Q: What does the study of doping limits (r2SCAN+rVV10, against HSE06's band edges) give for Y7Ni4Sb3Te6 (space group P31m)?
A: The n-type doping limit below the conduction-band bottom is -0.58 eV.